DFT results

At the DFT-HSE06 level, an O vacancy defect next to Cl on the O site in monoclinic zirconia [No. 14] (charge 0, spin 1/2, on the O site with 3 Zr at a mean 2.09 Å and the O site with 3 Zr at a mean 2.09 Å, about C1 symmetry, nucleus: Zr with 6 O at 2.03 to 2.32 Å and 1 Cl at 2.47 Å, 4.59 Å from the atom with the most spin) (remark: hardly checked against measurements for such a metal; the orbital term is left out, and may be large; the isotropic part lacks core polarization) shows an axial ⁹¹Zr hyperfine coupling b (A∥ = a + 2b) of -0.69 MHz. At the r²SCAN on HSE06 geometries level, Co on Hf's site in HfZrO4 [Pc] (polar orthorhombic phase, Hf and Zr in alternate (001) planes, charge 0, spin 5/2, about C1 symmetry, nucleus: Zr with 7 O at 2.05 to 2.29 Å, 3.65 Å from the atom with the most spin) (remark: hardly checked against measurements for such a metal; a lower, rearranged state exists; the isotropic part lacks core polarization; in a test radical the isotropic part was over 25% off the all-electron value) shows an axial ⁹¹Zr hyperfine coupling b (A∥ = a + 2b) of -0.51 MHz. At the DD-PBE0 on HSE06 geometries level, Zr on the Al site next to Zr on the Al site in α-alumina (charge -1, spin 1/2, about Ci symmetry, nucleus: Zr with 6 O at 2.07 to 2.23 Å, part of the defect and with the most spin, mean of 2 alike) (remark: hardly checked against measurements for such a metal; the orbital term is left out, and may be large; the isotropic part lacks core polarization) shows an axial ⁹¹Zr hyperfine coupling b (A∥ = a + 2b) of 10.8 MHz.